Crystal  Space group  System  Functional  Remark  Result
ZnFeCrO<sub>4</sub> spinel  Imma, No. 74  -  r2SCAN+U  -  rigidity modulus 77 GPa; Young's modulus E 203 GPa
Sc<sub>6</sub>Ni<sub>2</sub>Ge  Immm, No. 71  -  r²SCAN  -  density 4.34 g/cm³; formation energy with respect to competing phases 41 meV atom⁻¹; cohesive energy E<sub>c</sub> 4.61 eV atom⁻¹; Fermi-level density of states 0.62 per eV per atom
KCa(CO<sub>3</sub>)F  P-6m2, No. 187  (21-30) face  r²SCAN  -  γ<sub>surf</sub> 0.54 J/m^2
rocksalt ThGe  -  -  GGA-PBEsol  -  formation enthalpy -0.75 eV atom⁻¹
TaMo<sub>2</sub>O<sub>6</sub>  P4<sub>2</sub>/mnm, No. 136  -  r²SCAN  -  density 7.50 g/cm³; formation energy with respect to competing phases 56 meV atom⁻¹; cohesive energy E<sub>c</sub> 6.41 eV atom⁻¹
Ti<sub>2</sub>NbO<sub>5</sub>  C2/m, No. 12  (010) face  r²SCAN  -  γ<sub>surf</sub> 1.13 J/m^2
Sc6Mg2C  Fm-3m  (111) surface  r²SCAN  -  work function φ 3.88 eV
ScMnRh<sub>2</sub>  P4/mmm, No. 123  -  r²SCAN  -  magnetic moment per atom 1.12 μB/atom
Ge<sub>26</sub>SiTe<sub>27</sub>  Fm-3m, No. 225  without spin polarization  HSEsol  -  calculated band gap E<sub>g</sub> 0.35 eV
ThTaC<sub>2</sub>  R-3m, No. 166  (10-14) face  r²SCAN  -  work function φ 2.69 eV
PtGeAs  P2/m, No. 10  -  r²SCAN  -  rigidity modulus 50 GPa; Young's modulus E 132 GPa
ordered Mg<sub>0.8</sub>Hg<sub>0.2</sub>Se  P3m1, No. 156  -  r2SCAN+rVV10  -  V/N 26.6 Å³/atom
Hf<sub>2</sub>Ni<sub>3</sub>Rh<sub>3</sub>  Pmmm, No. 47  -  r²SCAN  -  bulk elastic modulus 212 GPa
Y<sub>2</sub>IrSi  Amm2, No. 38  -  r²SCAN  -  V/N 22.0 Å³/atom
CaLa<sub>2</sub>Te<sub>4</sub>  P2/m, No. 10  (10-1) face  r2SCAN+rVV10  -  γ<sub>surf</sub> 0.48 J/m^2
Bi<sub>4</sub>GeTe<sub>7</sub>  P-3m1, No. 164  -  r2SCAN+rVV10  -  V/N 33.5 Å³/atom
AuSO4  Pbca  Hg on Au's site  the study of a defect in HSE06 (with r2SCAN+rVV10's lattice and size correction)  -  acceptor transition level of the defect above the valence band maximum (HSE06) 2.09 eV; HSE06 ionization energy of the deepest defect level, measured from the nearer band edge 1.16 eV; E<sub>C</sub> − E<sub>D</sub> of the dopant (HSE06) 2.40 eV
MgNi<sub>3</sub>O<sub>4</sub>  Pm-3m, No. 221  -  r2SCAN+U, with HSE06's ε∞  -  static k value 11.0
Mn<sub>4</sub>Fe<sub>3</sub>In<sub>2</sub>  P-1, No. 2  (010) face  r²SCAN  -  γ<sub>surf</sub> 1.29 J/m^2
cubic K<sub>3</sub>AlF<sub>6</sub>  -  -  r2SCAN+rVV10  -  bulk elastic modulus 50 GPa
Sr<sub>5</sub>Tl<sub>3</sub>  I4/mcm, No. 140  -  r2SCAN+rVV10  -  formation enthalpy -0.41 eV atom⁻¹
X2-Sc<sub>2</sub>SiO<sub>5</sub>  -  -  PBE0  -  calculated band gap E<sub>g</sub> 7.22 eV
Ca<sub>24</sub>Co<sub>5</sub>InO<sub>36</sub>  P-3, No. 147  -  r2SCAN+U  the magnetic order is undecided  magnetic moment per atom 0.06 μB/atom
LaO(O<sub>2</sub>)  Cmcm, No. 63  -  r2SCAN+rVV10  -  maximum local magnetic moment 0.33 μ_B; volume magnetization μ<sub>0M</sub> 0.00 T; magnetic energy difference ΔE = E<sub>other</sub> − E<sub>FM</sub> (lowest-energy other order) -1 meV per magnetic atom